Calculated properties

Formula  System  Theory  Remark  Result
interstitial O in non-crystalline InGaZnO4  mean over sites  HSE06 (relaxed in HSE06)  a learned potential made the glass; not checked against measurements, and a related check on crystals missed; the RPA puts such levels lower in energy  transition level below conduction band (0/-2) 1.04 eV
nitrogen substituting for oxygen in amorphous indium gallium oxide with In:Ga = 2:1  at an O site originally bonded to Ga at 1.92 Å, Ga at 1.94 Å, In at 2.06 Å  r²SCAN  a learned potential made the glass; not checked against measurements, and a related check on crystals missed; a single hole may be bound too weakly; one site in one model  transition level below conduction band (+1/0) -0.18 eV; transition level above valence band (+1/0) 1.60 eV